Simulation summary

orthorhombic VNi₂Ir intermetallic in Pmmn, #59 by r2SCAN, from the Fermi surface => mean plasma frequency 2.57 eV
monoclinic NaMgPO₄ in P2₁/c, #14 by r2SCAN, of the electrons alone, at long wavelengths => birefringence 0.006, refractive index 1.482
NaLi2VO4 in Pmn21 by HSE06 hybrid DFT => calculated band gap 5.72 eV
Na2LiVO4 in Pc by r2SCAN+rVV10 => formation energy -2.43 eV/atom
rhombohedral HgGaAsS in R3m, #160 by r2SCAN meta-GGA => magnetic moment 0.00 μB/atom
monoclinic Ba₂MgGa₃ intermetallic in Cm, #8 by r2SCAN meta-GGA => share of sunlight that a flat surface absorbs 46 %, plasmonic quality −ε1/ε2 at 300 nm 0.84, reflectance at 300 nm 58 %, transmittance of daylight through a film 10 nm thick 19 %, contrast of the reflectance between polarisations at 300 nm 14 points
tetragonal MoGeSi in P4/nmm, #129 by r2SCAN+rVV10 => density 7.71 g/cm³, cohesive energy 5.27 eV/atom, states at Fermi level 0.076 per eV per atom
hexagonal Cs₃PtAu₂ intermetallic in P6₃/mmc, #194 by r2SCAN+rVV10 => volume 37.1 Å³/atom
hexagonal Pd₂TeI₂ in P6̄m2, #187 by DFT (PBE) => volume 31.4 Å³/atom
TiTc2Si in Fm-3m by isotropic Eliashberg theory in r2SCAN => superconducting temperature by isotropic Eliashberg theory in r2SCAN 5.4 K
monoclinic TlC₂O₂ in C2/m, #12 by r2SCAN meta-GGA => electronic permittivity 4.15
Nb3Sb2Se5 in I-43m by HSE06 hybrid DFT => formation energy -0.72 eV/atom
trigonal cesium lithium rhenium oxide CsLiRe₂O₈ in P3̄m1, #164 by r2SCAN meta-GGA => electronic permittivity by r2SCAN 2.47
orthorhombic PbZnVO₄(OH) in P2₁2₁2₁, #19 by r2SCAN meta-GGA => electronic permittivity by r2SCAN 4.66
hexagonal NaAu₂Al intermetallic in P6₃/mmc, #194 by r2SCAN+rVV10 => magnetic moment 0.00 μB/atom
tetragonal PdAu₂ intermetallic in I4/mmm, #139 by r2SCAN meta-GGA => logarithmic mean energy of the phonons that couple in r2SCAN 9.3 meV, product of λ and the phonons' mean square energy 21 meV²